DFT results

bixbyite Y₂O₃, silicon substitutional on yttrium neighboring an oxygen-site vacancy (Si_Y–V_O), charge state +1, at the Y site coordinated by 6 O at 2.25–2.33 Å; DFT (r2SCAN); QTAIM charge of a single Y atom 3.1 Å away from the defect centre 2.12 e; mean Bader charge per atom for 2 O atoms lying 3.4 Å from the defect center -1.48 e; QTAIM charge of a single O atom 3.5 Å away from the defect centre -1.48 e; QTAIM charge of a single Y atom 3.7 Å away from the defect centre 2.21 e; mean Bader charge per atom for 2 Y atoms lying 3.9 Å from the defect center 2.21 e; QTAIM charge of a single O atom 3.9 Å away from the defect centre -1.46 e
Y adatom on free-standing 1H-MoSe₂ monolayer with a MoSe_6 vacancy, one Mo removed with all six nearest Se, at its adsorption site; r2SCAN+rVV10; Bader charge of Y 1.79 e; Y magnetic moment (Hirshfeld) 0.12 μ_B; total spin moment M_tot 3 μ_B; shortest Y–Se distance d_min 2.92 Å; shortest Y–Mo distance d_min 3.35 Å